3-atom Ni nucleus on H-terminated Si(111) (1 H per top Si), lowest energy found, reactions with the surface allowed | r2SCAN+rVV10 (remark: an atom lies within the surface; it reacts with the surface, and a lower structure may well be missing) | shortest distance to a surface Si atom: 2.24 Å